hydrogen-terminated germanium (111) with one hydrogen atom on every surface atom, gain peak (mostly the Ge-H stretch of GeH bonded to three Ge) in the infrared difference spectrum (after less before, reacting groups only, field normal to the surface, 20 cm-1 line width) of the step Ge-H* + Hf(NMe2)4 → Ge-Hf(NMe2)3* + HNMe2, 1.2 nm² per periodic cell / r2SCAN+rVV10 (remark: the product may have lower forms) / harmonic frequency: 2026 cm^-1
wurtzite AlN [P63mc], Sb on N's site, charge +2, spin 1, about Cs symmetry, nucleus: Al with 4 N at 1.84 to 1.95 Å and 1 Al at 2.58 Å, 4.68 Å from the atom with the most spin, mean of 2 alike / DD-PBE0 on HSE06 geometries (remark: the sign means little, as η is near 1) / aluminum-27 nuclear quadrupole coupling eQV_zz/h: -8.79 MHz
amorphous indium zinc oxide with an atomic In:Zn ratio of 1:5, O atom (bonded to 1 In and 3 Zn at 1.93 to 2.43 Å), quenched structure 4, no defects / HSE06 on r2SCAN geometries (remark: such values missed their lab check; a learned potential made the glass) / ¹⁷O quadrupole coupling constant (C_Q): 2.68 MHz
O interstitial adjacent to the Ga-terminated GaAs(001)/Al2O3 interface, 1.0 Å into the amorphous Al2O3 from interface 2, the lower cation-terminated (001) face of GaAs against Al2O3, bonded to 1 Al + 2 Ga at charge +2, bonded to 1 Al + 2 Ga at charge -2 / r²SCAN (remark: one site in one model; includes a wider rearrangement of the stack; the defect moves or rebonds away from this site; not converged with the cell's size; the same calculation in HSE06 missed its lab check) / (0/-2) charge transition level above the VBM of GaAs: 0.70 eV
near-interfacial V_O defect with one H atom added, a-HfO2 on a-SiO2, a-HfO2 side of interface 1, d = 2.0 Å / r²SCAN (remark: one site in one model; the passivant doesn't stay bonded at the defect; a nearby site is lower; a lower state of another sort isn't counted; includes a wider rearrangement of the stack; the same calculation in HSE06 missed its lab check) / (+3/+1) charge transition level above the VBM of amorphous HfO2: 1.71 eV
amorphous In-Ga-Zn oxide (In:Ga:Zn = 1:3:2), O atom (bonded to 1 In, 2 Ga and 1 Zn; to 1 In, 1 Ga and 1 Zn without the defect; 2.48 Å from the defect) at an O vacancy holding one H (charge -1; as H on metal; the missing O was bonded to 2 Ga and 1 Zn; nearest metals Ga at 1.5 Å, Ga at 1.6 Å, Zn at 2.0 Å, Ga at 3.5 Å and Zn at 3.5 Å) / r²SCAN (remark: not checked against measurements; a learned potential made the glass; metals trap two of the electrons, and in HSE06 such forms are almost never as stable as charge +1; without the cell's charged background, about 0.2 eV higher per unit of positive charge; with the core hole its sign may differ) / initial-state O 1s core-level binding energy shift relative to the O average in the defect-free film: -0.10 eV / initial-state O 1s core-level binding energy shift relative to the same atom in the defect-free structure: -0.20 eV
amorphous indium zinc oxide with an atomic In:Zn ratio of 2:1, Zn atom (bonded to 4 O; 2.34 Å from the defect) at an O vacancy with one H 3.7 Å away (charge -1; as H on metal; the missing O was bonded to 1 In and 2 Zn; the metals nearest to the vacant site are Zn at 1.7 Å, In at 1.8 Å, Zn at 1.8 Å, Zn at 3.0 Å and In at 3.4 Å) / r²SCAN (remark: not checked against measurements; a learned potential made the glass; it may ionize in a larger cell; metals trap two of the electrons, and in HSE06 such forms are almost never as stable as charge +1; without the cell's charged background, about 0.2 eV higher per unit of positive charge; with the core hole its sign may differ) / initial-state Zn 1s core-level binding energy shift relative to the Zn average in the defect-free film: 0.31 eV / initial-state Zn 1s core-level binding energy shift relative to the same atom in the defect-free structure: 0.06 eV
CH2OH adsorbed on Mo(110) precovered with 1.1 PhMe per nm², 1.75 nm² cell / rev-vdW-DF2 (remark: this method missed its lab check on clean surfaces; the clean surface's cell may differ in width) / coverage-induced change in adsorption energy from the clean surface (positive if weaker): 0.24 eV